First-principles data

Calculations on BeHCl (space group Cmc21) with HSE06 yield a computed minimum vertical gap between the valence and conduction bands of 7.04 eV and a computed energy gap including spin-orbit interaction of 6.81 eV.
Calculations on Ag4SnZn5 (space group Immm, No. 71) with r2SCAN yield a main component Vzz of the EFG tensor at Sn of -2.99 ×10²¹ V/m² and a η of the EFG at Sn of 0.00.
With r2SCAN, we obtain for AuCa2CoN (space group P4/mmm, No. 123) a shear modulus of 45.3 GPa, an E of 115 GPa, a negative ratio of transverse to axial strain of 0.27, a mass per unit volume of 6.48 g cm⁻³, a B of 79.0 GPa and a universal elastic anisotropy (AU) of 1.1.
With r2SCAN, we obtain for Au3NbZr4 (space group P4/mmm, No. 123) a real relative permittivity (n² − k²) at 633 nm of -6.3 and a dielectric loss factor ε″ at 633 nm wavelength of 15.